Computed values

At the DFT-r2SCAN level, substitutional As on Si sites at the (114)[11̄0] symmetric tilt grain boundary of C11b-WSi₂ (Si substitutional site, 1.7 Å off the boundary plane, 1 solute/0.82 nm²) (remark: not checked against measurements) shows an E_seg vs. substitutional solute in bulk WSi₂ (E_seg < 0: segregation favored) of -0.34 eV.